Q: What does PBEsol give for TaRuAs [No. 216]?
A: The ε_inf is 19.98, the frequency of the softest optical mode at the Brillouin-zone center is 180 cm⁻¹, the highest Γ-point phonon frequency including LO–TO splitting is 303 cm⁻¹, the average transverse effective charge of ruthenium is -6.95 e and the maximum refractive index n over all polarization directions is 4.47.

Q: What does r2SCAN give for BeB2S4 [No. 7]?
A: The ε_inf is 5.98, the frequency of the softest optical mode at the Brillouin-zone center is 167 cm⁻¹, the highest Γ-point phonon frequency including LO–TO splitting is 764 cm⁻¹ and the mean infrared-active phonon frequency is 577 cm⁻¹.

Task: estimate the r2SCAN result for PbBr2O4 [No. 70].
Answer: ε_inf 4.79, frequency of the softest optical mode at the Brillouin-zone center -43 cm⁻¹ and highest Γ-point phonon frequency including LO–TO splitting 713 cm⁻¹

Task: estimate the r2SCAN result for Ba5Hf5Ge2S19 [No. 4].
Answer: ε_inf 7.41

Task: estimate the r2SCAN result for Hf3HF11 [Ibam].
Answer: ε_inf 3.22, wavenumber of the softest optical phonon -1004 cm⁻¹, highest Γ-point phonon frequency including LO–TO splitting 1075 cm⁻¹, maximum refractive index n over all polarization directions 2.06 and largest principal component of the Born dynamical charge on hafnium 8.82 e

Task: estimate the r2SCAN result for orthorhombic BaI2 [No. 62].
Answer: ε_inf 4.09

Q: What does r2SCAN give for CaB2O4 [Pbcn]?
A: The ε_inf is 2.73, the frequency of the softest optical mode at the Brillouin-zone center is 74 cm⁻¹ and the highest Γ-point phonon frequency including LO–TO splitting is 1604 cm⁻¹.

Task: estimate the HSE06 result for Al2Si2O7 [No. 162].
Answer: ε_inf 2.51, frequency of the softest optical mode at the Brillouin-zone center 229 cm⁻¹ and highest Γ-point phonon frequency including LO–TO splitting 1307 cm⁻¹

Task: estimate the r2SCAN result for CsSnIBr2 [No. 26].
Answer: ε_inf 6.25

Q: What does r2SCAN give for K2TaNbO6 [No. 160]?
A: The ε_inf is 4.92, the frequency of the softest optical mode at the Brillouin-zone center is 151 cm⁻¹, the highest Γ-point phonon frequency including LO–TO splitting is 914 cm⁻¹, the wavenumber of the lowest infrared-active vibration is 151 cm⁻¹ and the static birefringence Δn(0) is 2.03.

Task: estimate the r2SCAN result for SrBPO5 [No. 152].
Answer: ε_inf 2.73

Q: What does r2SCAN give for SbSCl [No. 62]?
A: The ε_inf is 6.62.

Task: estimate the HSE06 result for sinhalite (MgAlBO4).
Answer: ε_inf 2.78, frequency of the softest optical mode at the Brillouin-zone center 134 cm⁻¹ and highest Γ-point phonon frequency including LO–TO splitting 1237 cm⁻¹